Simulation summary

Crystal, Symmetry, System, Functional, Remark, Result
oxygen vacancy (V_O) in the vicinity of the HfO2/Ge(001) interface, -, "0.2 Å into the amorphous HfO2 from interface 2, the lower (001) face of Ge against HfO2, at a site bonded to 2 Ge + 1 Hf", TASK, one site in one model; one charge is only metastable; includes a wider rearrangement of the stack; the carrier is trapped on other atoms nearby; a lower structure may be missing; the same calculation in HSE06 missed its lab check, "trap energy ET − EV for the +2/+1 transition, referenced to the Ge valence band -0.02 eV"
β-ZrF4 (-111) facet, -, "reaction Zr* + 4 F* + 3 HNMe2(g) → Zr vacancy + ZrF(NMe2)3(g) + 3 HF(g) at a top Zr atom (originally bonded to 6 F), surface area of 1.80 nm² per cell", RPBE//r²SCAN+rVV10, r2SCAN+rVV10 missed its lab check on which materials etch, overall energy of reaction per atom etched 4.37 eV
the reaction Hf(NH)F4* → HfF4* + NH* on Hf/N-terminated HfN(100), -, -, RPBE//rev-vdW-DF2, this method puts whole depositions too far uphill, reaction energy with each species adsorbed separately 1.78 eV
Cl loss from SiH3Cl* to give SiH3* and Cl* on the Si-terminated (112) facet of tetragonal-phase WSi2 already carrying 12.9 O adatoms per nm², -, in-plane cell area 1.24 nm², harmonic transition-state theory on rev-vdW-DF2, this method missed its lab check on clean surfaces' barriers; the surface itself rearranges; may include a further rebuilding of the surface, "log10 of the reverse rate coefficient in s⁻¹ per surface site at 300 °C, for unit coverages of the reacting species -4.7; base-10 logarithm of the reaction probability per incident gas molecule at 300 °C, if not blocked by the layer -14.1"
cubic scandium oxide, -, "Al-on-Sc substitution, Sc site type: 6 × O at mean 2.12 Å, spin polarization 1 μB at q = +1 and 0 μB at q = 0, metastable minimum used for q = 0", HISS, such values missed their lab check, "effective vibrational energy ħΩ of the charge +1 state along the +1/0 configuration coordinate 42 meV; E_rel (q = 0, from the q = +1 geometry) 1.55 eV; HR factor, q = 0, starting at the q = +1 geometry 35; effective vibrational energy ħΩ of the charge 0 state along the +1/0 configuration coordinate 40 meV; PL FWHM (0 K, electron capture, initial charge +1) 0.60 eV"
reaction MoH2Cp2* + O* → MoH2(Cp)* + cyclo[CH(O)CHCHCHCH]* on Mo(321), -, -, harmonic transition-state theory on optB88-vdW//rev-vdW-DF2, "the same calculation in rev-vdW-DF2 missed its lab check on barriers; an adsorbate's ring lies on the surface, and has nearly left its metal; the path's real top is probably higher; only an estimate, as no saddle converged", "log₁₀(k1/s⁻¹), forward step, per site with θ = 1 for each adsorbed reactant, T = 200 °C -12.1; log₁₀(k1/s⁻¹), forward step, per site with θ = 1 for each adsorbed reactant, T = 300 °C -7.7; log₁₀(k1/s⁻¹), forward step, per site with θ = 1 for each adsorbed reactant, T = 400 °C -4.7"
an O vacancy with added F near the interface of amorphous ZrO2 on amorphous SiO2, -, 0.3 Å into the amorphous ZrO2 from interface 1, r2SCAN, one site in one model; not checked against measurements, "Eb(F) at constant q = +1 (vs. free F atom, Eb > 0 means bound) 7.10 eV; Eb(F) at constant q = 0 (vs. free F atom, Eb > 0 means bound) 5.02 eV; binding energy Eb referenced to an isolated F atom, positive for a bound state, for the Fermi level at the conduction band minimum of amorphous ZrO2 5.02 eV"
OH-terminated α-cristobalite SiO2(101) with 4.9 OH nm⁻² as single silanols, -, "reaction O-GaMe2* + N2O → O-GaMe(OMe)* + N2 (oxidant's insertion; following O-H* + GaMe3 → O-GaMe2* + CH4; the grafted Ga is bonded to one O and one OH of the surface), in-plane supercell area of 1.63 nm²", transition-state theory on rev-vdW-DF2//r²SCAN+rVV10, not checked against measurements, "log10 of the reaction rate per free site (s⁻¹) from the gas phase at 1 Torr and 100 °C -19.3; log10 of the reaction rate per free site (s⁻¹) from the gas phase at 1 Torr and 200 °C -14.6; log10 of the reaction rate per free site (s⁻¹) from the gas phase at 1 Torr and 300 °C -11.5; log10 of the reaction rate per free site (s⁻¹) from the gas phase at 1 Torr and 400 °C -9.3; base-10 log of the elementary-step rate constant, in s⁻¹, from the adsorbed initial state at 100 °C -12.2; base-10 log of the elementary-step rate constant, in s⁻¹, from the adsorbed initial state at 200 °C -7.0"
"bare Ir(100) following chlorine adsorption, 20.4 × 10¹⁴ cm⁻² Cl added", -, surface area of 1.18 nm² per cell, rev-vdW-DF2//r²SCAN+rVV10, "a rebuilt layer, which a real surface needn't reach; r2SCAN+rVV10 missed its lab check on level shifts; r2SCAN+rVV10's magnetism here may be an artefact", WF 7.24 eV; Φ(modified) − Φ(unmodified) 1.44 eV
m-hafnium oxide, -, "interstitial N atom next to a Si-on-Hf substitution, charge +2, spin 1/2, about C1 symmetry, nucleus: N with 2 O at 1.30 to 1.32 Å and 1 Si at 1.78 Å, part of the defect and with the most spin", r²SCAN on HSE06 geometries, in a test radical the isotropic part was over 25% off the all-electron value, ¹⁴N isotropic hyperfine coupling constant 52.3 MHz; dipolar hyperfine coupling T of ¹⁴N (A∥ = A_iso + 2T) 37.2 MHz
silicon carbide, F-43m, "Be_Si at the Si core of the 90° Shockley partial dislocation, Burgers vector 1/6⟨112⟩, line along ⟨110⟩, glide plane (111), core structure: glide set, with the double-period reconstruction, one defect per 12.3 Å of line", r2SCAN, -, "dNN(Be), bulk, q = -1 1.83 Å; q_Löwdin(Be), bulk, defect charge -1 1.49 e; m_Hirshfeld(Be) in the bulk, q = -1 0.05 μ_B"
the aqueous equilibrium [Mg(SO4)(H2O)5] ⇌ [Mg(SO4)(OH)(H2O)4]⁻ + H⁺, -, "ligand, in any protonation state: sulfate", ωB97M-V/SMD//B3LYP-D4 with no outer waters and a literature proton hydration energy, this method missed its lab check; the method's mean absolute error on like measurements is 4.1 log units, ionisation constant pKa at 25 °C 13.4; standard reaction free energy ΔG° at 25 °C 76.6 kJ mol⁻¹
"SiMe3(NMe2) adsorbed on GaAs(100)-(2×2), ending in As dimers with one H each", -, "adsorbed as the whole molecule, 0.78 per square nanometre", r²SCAN+rVV10, "not checked against measurements; at best metastable, as a reacted form is lower in r2SCAN+rVV10", "adsorption energy, negative when adsorption is favourable -0.64 eV"
amorphous Ga-Zn oxide (Ga:Zn = 1:1), -, "O atom (neighbours Ga at 1.83 Å (which has 4 O), Ga at 1.86 Å (4 O), Zn at 2.03 Å (4 O)), defect-free, quenched sample 6, 1 eV broadening, energy scale calibrated to ZnO's measured peak", LAK with a full core hole on r²SCAN geometries, not checked against measurements; a learned potential made the glass, peak absorption cross section at the oxygen K edge (1st peak out of 5) 0.86 Mb; absolute height of the 2nd of 5 peaks in the oxygen K-edge absorption spectrum 0.90 Mb; absolute height of the 3rd of 5 oxygen K-edge absorption peaks 0.77 Mb; O K-edge XAS peak cross-section (peak 4 of 5) 0.62 Mb; O K-edge XAS peak cross-section (peak 5 of 5) 0.37 Mb
gaseous W(CO)4(thf), -, name: tetracarbonyl(tetrahydrofuran)tungsten, G0W0@ωB97X-D3(BJ)//ωB97X-D3(BJ), not checked against measurements, "electron binding energy of occupied level 25, numbered downward from the highest with degenerate levels taken together 26.5 eV; electron binding energy of occupied level 26, numbered downward from the highest with degenerate levels taken together 32.7 eV; electron binding energy of occupied level 27, numbered downward from the highest with degenerate levels taken together 33.6 eV; electron binding energy of occupied level 28, numbered downward from the highest with degenerate levels taken together 33.7 eV"
"AbbA BccB → AbbA CaaC sliding transition in GaSe-type In2SSe bilayers with S faces at the interface (Se-In-In-S below, S-In-In-Se above)", -, "bottom-up stacking notation, uppercase anions", rev-vdW-DF2, not checked against measurements, "lattice constant set equal to that of the freestanding monolayer 3.957 Å; change in the vacuum-to-vacuum electric potential difference, top minus bottom -58.7 mV; switchable P_2D (half the absolute change in vertical dipole per area) 0.260 pC/m; 2D elastic stiffness c11 (single layer) 55.1 N/m; 2D elastic stiffness c12 (single layer) 15.1 N/m"